DFT results

CoNi2Bi2S2 (101) surface (I2_12_12_1, #24); PET-MAD, on structures that it relaxed and DFT didn't (remark: on the second side of (101), next to Co and Ni); MLIP energy of adjacent coadsorbed H2 fragments (MLIP-relaxed structures): 0.50 eV
MoIrPt2 (C2/m, #12); r2SCAN meta-GGA; B_0: 300 GPa